Calculated properties

When a surface Si atom (bonded to 4 Si, and to O of the adsorbate; level with the adsorbate-free surface's top heavy atom) beside intact adsorbed MeOH on bare 2×2 adatom–rest-atom reconstructed (111) face of Si (coverage 0.65 per nm²) is calculated with PBEsol ΔSCF on r2SCAN+rVV10 geometries (remark: the real surface's full reconstruction is left out), the BE(Si 2p3/2) relative to E_vac of the surface prior to adsorption (single-line experimental calibration) is 105.25 eV and the Si 2p3/2 BE shift from the substrate signal is 1.03 eV. We ran r2SCAN+rVV10 on the etch step (*Ge)GeBr3 → *GeBr + GeBr2(g) (GeBr2 leaving; once the site has reacted with 2 HBr) on dimerized Ge(100)-(2×1) with one terminal Ge-H bond per dimer atom (1.28 nm² cell) (remark: its k-points omit Γ, so the gap may be too wide; may include the relief of strain in an etched pit) and found that its highest occupied orbital energy ε_HOMO of the slab relative to E_vac (post-step, any volatile product removed) is -5.13 eV and its slab LUMO energy vs. vacuum after reaction, with any gas-phase product removed is -3.64 eV. When an O atom (bonded to 3 In and 1 Zn; 3.25 Å from the defect) at an O vacancy holding two H (charge +2; as one H on metal and a hydroxyl; the missing O was bonded to 1 In and 2 Zn; nearest metals Zn at 1.9 Å, Zn at 2.0 Å, In at 2.2 Å, Zn at 2.7 Å and Zn at 3.1 Å) in non-crystalline In–Ga–Zn oxide with [In]:[Ga]:[Zn] = 5:1:6 is calculated with r2SCAN (remark: not checked against measurements; a learned potential made the glass; without the cell's charged background, about 0.2 eV higher per unit of positive charge; with the core hole its sign may differ), the O 1s BE shift (initial state only) vs. mean O BE of the defect-free film is -0.03 eV and the defect-induced initial-state shift in the O 1s binding energy of the same atom is 0.02 eV. When a Ga atom (neighbours O at 1.83, 1.84 and 1.91 Å; H at 1.58 Å; nearest metal Ga at 3.04 Å; 1.58 Å from the defect) at an O vacancy with one H 3.4 Å away (charge 0; as H on metal; the missing O was bonded to 3 Ga; the metals nearest to the vacant site are Ga at 2.2 Å, Ga at 2.4 Å, Ga at 2.6 Å, Ga at 3.1 Å and Ga at 3.3 Å) in amorphous Ga2O3 is calculated with LAK on r2SCAN geometries (remark: not checked against measurements; a learned potential made the glass; the isotropic part lacks core polarization; this form is never the stable one in HSE06), the isotropic hyperfine parameter for ⁶⁹Ga is 13.7 MHz, the ⁶⁹Ga principal HFCC (smallest in magnitude) is 8.3 MHz, the principal ⁶⁹Ga hyperfine coupling constant of intermediate magnitude is 8.4 MHz and the largest-magnitude ⁶⁹Ga A-tensor principal component is 24.5 MHz. We ran r2SCAN on an O atom (bonded to 2 In and 2 Zn; 2.65 Å from the defect) at an O vacancy holding two H (charge +2; as one H on metal and a hydroxyl; the missing O was bonded to 3 In and 1 Zn; nearest metals In at 2.1 Å, In at 2.2 Å, Zn at 2.7 Å, In at 2.7 Å and Zn at 2.9 Å) in non-crystalline In–Ga–Zn oxide with [In]:[Ga]:[Zn] = 3:1:1 (remark: not checked against measurements; a learned potential made the glass; without the cell's charged background, about 0.2 eV higher per unit of positive charge; with the core hole its sign may differ) and found that its O 1s BE shift (initial state only) vs. mean O BE of the defect-free film is 0.63 eV and its defect-induced initial-state shift in the O 1s binding energy of the same atom is 0.28 eV. When the reaction Ir(C2H4)2(Cp)* → Ir(C2H4)2* + (Cp)* on Ir(211) is calculated with rev-vdW-DF2 (remark: this method missed its lab check; an adsorbate's ring lies on the surface, and has nearly left its metal; the saddle has no imaginary mode on a rigid slab; it probably has a faster way to split), the activation barrier relative to the adsorbed reactant is 0.01 eV. We ran r2SCAN on scandium at the symmetric [-111] tilt boundary Σ7 (321) of bcc molybdenum (substituting for Mo, 2.69 solute atoms per nm²) (remark: the solute changed the boundary's structure) and found that its smallest distance between an scandium atom and any molybdenum atom is 2.73 Å, its Bader charge qB of the Sc impurity is 1.43 e and its dilation normal to the GB plane relative to the clean GB is 0.05 Å. We ran RPBE at r2SCAN's lattice on the H(i)–F(O) pair in ferroelectric orthorhombic HfO2 (charge -2, at a 3-fold site of O, C1 symmetry, local vibrational mode: the 2nd highest of 3) and found that its vibrational wavenumber in the harmonic approximation using a cell with 96 sites and a single k point is 1301 cm^-1. When a Si monovacancy in the vicinity of the Si0.5Ge0.5(001)/SiO2 interface with Si0.5Ge0.5 biaxially strained to the Si lattice parameter (7.9 Å into the Si0.5Ge0.5 from interface 1, at a site bonded to 2 Ge + 2 Si) is calculated with HSE06 (remark: one site in one model; this method missed its lab check), the 29Si isotropic hyperfine interaction at the main spin-bearing atom, charge state -1 is -525.0 MHz. When an ordered monolayer of the carboxylic acid C7H5F9O2 (R-COOH → RCOO* + ½ H2, R = 1H,1H,2H,2H-perfluorohexyl) on bare Ni(111) (3.21 molecules per nm², 1 per cell) is calculated with rev-vdW-DF2 (remark: this kind of calculation missed its lab check; such tilts were far too large), the tail-group tilt (from surface normal) is 43 °. When the reaction SiH2I2* → SiH2I* + I* on Si-terminated PtSi(011) (axes b < a < c) precovered with 3.8 CH3 per nm² (1.58 nm² cell) is calculated with RPBE//rev-vdW-DF2 (remark: not checked against measurements), the surface reaction energy ΔE, each adsorbate in its own cell is -1.53 eV. We ran LAK on r2SCAN geometries on a Zn atom (with a share of the trapped electrons; neighbours O at 1.87, 2.04 and 2.07 Å; nearest metal Zn at 2.41 Å; 1.91 Å from the defect) at an O vacancy with one H 2.9 Å away (charge -1; as H on metal; the missing O was bonded to 1 In and 3 Zn; the metals nearest to the vacant site are Zn at 1.5 Å, Zn at 1.6 Å, Zn at 1.9 Å, In at 2.7 Å and In at 2.9 Å) in amorphous In-Zn mixed oxide with a molar In-to-Zn ratio of 1:2 (remark: such values missed their lab check; a learned potential made the glass; metals trap two of the electrons, and in HSE06 such forms are almost never as stable as charge +1) and found that its C_Q(⁶⁷Zn) is -24.9 MHz and its asymmetry parameter of the nuclear quadrupole interaction is 0.64.